r²SCAN predicts that a chromium interstitial (Cr_i) in alpha-silicon nitride (remark: this charge state isn't settled) has a nearest-neighbour Cr–N distance, charge state -2 of 2.07 Å.